DFT results

ordered BiOBr0.5I0.5 (No. 99)
functional: PBEsol+D3(BJ)
mean electron mass: 0.35 electron masses

ordered Cd0.5Mg0.25Zn0.25S0.25Te0.75 (No. 8)
functional: DFT (r2SCAN)
mean electron mass: 0.18 electron masses

Na5HCl4 (No. 139)
functional: HISS
mean electron mass: 0.42 electron masses

AlGaSeSTe (No. 9)
functional: mBJ
mean electron mass: 0.49 electron masses

Ag2InBS4 (No. 82)
functional: r2SCAN+D4
mean electron mass: 0.20 electron masses

InGa5NP4As (No. 146)
functional: DFT (r2SCAN)
mean electron mass: 0.09 electron masses

double perovskite La2NiTiO6
functional: WC
remark: doubtful
mean electron mass: 1.09 electron masses

ordered CsCuCdSe1.5S0.5 (No. 8)
functional: r2SCAN+rVV10
mean electron mass: 0.31 electron masses